Simulation summary

* EtSH adsorbed on Si0.5Ge0.5(100)-(2×1), with one H on each dimer atom, intact molecule, surface coverage 0.82 nm^-2: r²SCAN+rVV10 (remark: one random arrangement of the alloy) minimum non-bonding separation of adsorbate S from surface H 2.87 Å